First-principles data

## monoclinic In3GaPSb3 (space group Cm)
MACE-MPA-0 (machine-learned potential) results
bulk modulus B: 44 GPa

## trigonal InAlNSb (space group P3m1)
PET-OMAD-S (machine-learned potential) results
bulk modulus B: 68 GPa

## cubic ZnCdAl4O8 (space group F-43m)
PBEsol results
bulk modulus B: 193 GPa

## tetragonal SrPbMgMoO6 (space group I-4)
CHGNet 0.3.0 (machine-learned potential) results
bulk modulus B: 108 GPa

## tetragonal Rb4F2BrCl (space group P4/m)
r2SCAN results
bulk modulus B: 17 GPa

## ScIn2Al2N5 (space group R3m)
PBEsol results
bulk modulus B: 158 GPa

## triclinic K2AgAuO4 (space group P-1)
PBEsol results
bulk modulus B: 61 GPa

## InGaSSe (space group R3m)
PET-OMAD-S+D3(BJ) (machine-learned potential) results
bulk modulus B: 34 GPa

## Pt2Pd2GeSi3 (space group Pm)
PET-OMAD-S (machine-learned potential) results
bulk modulus B: 166 GPa

## tetragonal CoNi2Fe (space group P4/mmm)
EAM (force field) results
bulk modulus B: 160 GPa

## tetragonal ordered PbTe0.5S0.5 (space group P4/mmm)
r2SCAN results
bulk modulus B: 50 GPa

## hexagonal Zr6CoInSb (space group P-62m)
MACE-MPA-0 (machine-learned potential) results
bulk modulus B: 107 GPa

## rhombohedral Ag3Al4 (space group R3m)
MACE-MPA-0 (machine-learned potential) results
bulk modulus B: 80 GPa

## MoRuN2 (space group P63/mmc)
PBEsol results
bulk modulus B: 358 GPa

## ScInN2 (space group Pmmn)
PET-OMAD-S (machine-learned potential) results
bulk modulus B: 177 GPa

## tetragonal ordered Ta0.5Nb0.5C (space group P4/mmm)
r2SCAN results
bulk modulus B: 326 GPa